Calculated properties

[r2SCAN molecular dynamics] rearranged form of amorphous SiO2 with F, one impact of a neutral 15 eV Ar atom, incident along the normal, on a line that passes 0.56 Å from F 1.4 Å below the top and 0.92 Å from Si 2.3 Å below the top, slab at 0 K (remark: not checked against measurements; one trajectory, not a mean; a learned potential made the glass): exit angle of the reflected Ar (from the normal) = 36 degrees, scattering angle of the reflected Ar (from its incident direction) = 144 degrees
[r2SCAN molecular dynamics] rearranged amorphous Si3N4 with NH2 and NH groups, one impact of a neutral 25 eV Ar atom, incident along the normal, aimed at a point 0.1 Å from the highest Si atom, on a line that passes 0.60 Å from H 0.7 Å above the top and 0.66 Å from N at the top, slab at 0 K (remark: not checked against measurements; one trajectory, not a mean; a learned potential made the glass): exit angle of the reflected Ar (from the normal) = 56 degrees, scattering angle of the reflected Ar (from its incident direction) = 124 degrees
[r2SCAN molecular dynamics] bare monoclinic HfO2(-111), one impact of a neutral 15 eV Ar atom, incident along the normal, on a line that passes 0.80 Å from O 1.2 Å below the top and 1.59 Å from Hf 1.2 Å below the top, slab at 0 K (remark: not checked against measurements; one trajectory, not a mean): exit angle of the reflected Ar (from the normal) = 39 degrees, scattering angle of the reflected Ar (from its incident direction) = 141 degrees
[r2SCAN molecular dynamics] Si(100)-2×1 fully covered by Cl-Si-Si-Cl dimers, one impact of a neutral 15 eV Ar atom, incident along the normal, aimed at a point 0.1 Å from the middle of the widest gap between the top atoms, on a line that passes 1.90 Å from Si 1.2 Å below the top and 0.15 Å from Si 2.5 Å below the top, slab at 0 K (remark: not checked against measurements; one trajectory, not a mean): exit angle of the reflected Ar (from the normal) = 1 degrees, scattering angle of the reflected Ar (from its incident direction) = 179 degrees